Simulation summary

Compound  Case  Functional  Remark  Reaction energy for separately adsorbed reactants and products [eV]
CH3CO(ads) → CH2CO(ads) + H(ads) on Ir(111) at a CO precoverage of 7.8 nm⁻²  slab cell with a surface area of 1.03 nm²  rev-vdW-DF2  not checked against measurements; the layer rearranges into a higher form than its reference, and a lower one may exist  0.62